Simulation summary

Ca3Bi3As2PSeS2 (space group P1) was studied in HSE06, where its average nearest-neighbor distance around Se (CN = 6) equals 3.010 angstrom. Within PBEsol, PbGe3STe2Se (space group Cm) is found to have an average nearest-neighbor distance around Se (CN = 6) of 2.956 angstrom and an average nearest-neighbor distance around Te (CN = 6) of 3.014 angstrom. Pb3Sn3S4TeSe (space group Cm) was studied in PBEsol, where its average nearest-neighbor distance around Se (CN = 6) equals 3.014 angstrom and its average nearest-neighbor distance around Te (CN = 6) equals 3.103 angstrom. Within PBEsol, NaLa2TlSeS3 (space group Pm) is found to have an average nearest-neighbor distance around Se (CN = 6) of 3.057 angstrom and an average nearest-neighbor distance around S (CN = 6) of 3.017 angstrom. Sn6Te2Se3 (space group C2) was studied in r²SCAN, where its average nearest-neighbor distance around Se (CN = 6) equals 3.045 angstrom and its average nearest-neighbor distance around Te (CN = 6) equals 3.136 angstrom. Within HSE06, La2YIn3Se6 (space group C2/m) is found to have an average nearest-neighbor distance around Se (CN = 6) of 3.151 angstrom. SrMg5TeSe5 (space group P1) was studied in HSE06, where its average nearest-neighbor distance around Se (CN = 6) equals 2.831 angstrom. ZrSe2 (space group C2/m) was studied in PBEsol, where its average nearest-neighbor distance around Se (CN = 6) equals 2.876 angstrom. Sn2Ge6Se3STe4 (space group Pm) was studied in PBEsol, where its average nearest-neighbor distance around Se (CN = 6) equals 2.857 angstrom and its average nearest-neighbor distance around S (CN = 6) equals 2.846 angstrom. Within r²SCAN, Ca2LaInSe3S (space group Pm) is found to have an average nearest-neighbor distance around Se (CN = 6) of 3.046 angstrom and an average nearest-neighbor distance around S (CN = 6) of 2.997 angstrom. Bi4Te4SeS (space group P2/m) was studied in r2SCAN+D3(BJ), where its average nearest-neighbor distance around Se (CN = 6) equals 3.073 angstrom and its average nearest-neighbor distance around S (CN = 6) equals 3.028 angstrom. Y4SiPTeSe (space group P2/m) was studied in r²SCAN, where its average nearest-neighbor distance around Se (CN = 6) equals 3.026 angstrom and its average nearest-neighbor distance around Te (CN = 6) equals 3.080 angstrom. Within PBEsol, Li4TeSeO8 (space group P2221) is found to have an average nearest-neighbor distance around Se (CN = 6) of 1.846 angstrom. Within PBEsol, SnGe3SSe3 (space group Pm) is found to have an average nearest-neighbor distance around Se (CN = 6) of 2.828 angstrom. Within HSE06, Ca2Pd2TeSeO12 (space group C2) is found to have an average nearest-neighbor distance around Se (CN = 6) of 1.796 angstrom and an average nearest-neighbor distance around Te (CN = 6) of 1.921 angstrom. Within r²SCAN, Zr5SeS3 (space group Cm) is found to have an average nearest-neighbor distance around Se (CN = 6) of 2.794 angstrom and an average nearest-neighbor distance around S (CN = 6) of 2.679 angstrom. V2SeS3H2 (space group Pm) was studied in r2SCAN+D3(BJ), where its average nearest-neighbor distance around Se (CN = 6) equals 2.489 angstrom and its average nearest-neighbor distance around S (CN = 6) equals 2.393 angstrom. Within HSE06, Ca3Bi3As2PSe3 (space group Cm) is found to have an average nearest-neighbor distance around Se (CN = 6) of 3.035 angstrom. Sc6As4SeS (space group C2) was studied in r²SCAN, where its average nearest-neighbor distance around Se (CN = 6) equals 2.771 angstrom and its average nearest-neighbor distance around S (CN = 6) equals 2.705 angstrom. Pb8SeSTe6 (space group P-1) was studied in r²SCAN, where its average nearest-neighbor distance around Se (CN = 6) equals 3.121 angstrom. Within r²SCAN, Ti5Se2S2 (space group C2/m) is found to have an average nearest-neighbor distance around Se (CN = 6) of 2.632 angstrom and an average nearest-neighbor distance around S (CN = 6) of 2.485 angstrom. Within r²SCAN, V5Se2S2 (space group C2/m) is found to have an average nearest-neighbor distance around Se (CN = 6) of 2.526 angstrom and an average nearest-neighbor distance around S (CN = 6) of 2.391 angstrom. Pb4Cd2Te3Se3 (space group C2) was studied in r²SCAN, where its average nearest-neighbor distance around Se (CN = 6) equals 3.069 angstrom and its average nearest-neighbor distance around Te (CN = 6) equals 3.190 angstrom. Within r²SCAN, Cd5STe3Se (space group Cm) is found to have an average nearest-neighbor distance around Se (CN = 6) of 2.919 angstrom and an average nearest-neighbor distance around Te (CN = 6) of 3.020 angstrom. Pb3Se2S (space group Cmcm) was studied in r²SCAN, where its average nearest-neighbor distance around Se (CN = 6) equals 3.094 angstrom. SnGe3STe2Se (space group P1) was studied in PBEsol, where its average nearest-neighbor distance around Se (CN = 6) equals 2.880 angstrom. Within PBEsol, Pb3Sn2S3TeSe (space group Cm) is found to have an average nearest-neighbor distance around Se (CN = 6) of 3.033 angstrom and an average nearest-neighbor distance around Te (CN = 6) of 3.122 angstrom. Within PBEsol, Na2ScSbSe4 (space group P2/m) is found to have an average nearest-neighbor distance around Se (CN = 6) of 2.890 angstrom.